crystal  space group  theory  net spin moment [μ_B/atom]
RbAg2NbS4  I-42m  HSE06  0.00